At the transition-state theory on rev-vdW-DF2//r2SCAN+rVV10 level, the reaction O-H* + HfCl4 → O-HfCl3* + HCl at a full inhibitor layer of acetic acid (bound by AcOH + OH* → C2H3O2* + H2O; 3.9 per nm²), less one molecule per cell, on a-Ta2O5 with an OH site density of 4.7 sites/nm² (at a gas pressure of 10 Pa, in a 1.27 nm² simulation cell) (remark: not checked against measurements; one patch of a glass that a learned potential made; other bonds change too; the slab has a lower form; with estimated vibrations) shows a lg(k_rev/s⁻¹), T = 250 °C of 10.1, an Arrhenius desorption energy E_des of the gaseous product, T = 250 °C of 0.35 eV and a log10 k_des (k_des in s⁻¹) for the gaseous product at 250 °C of 12.1.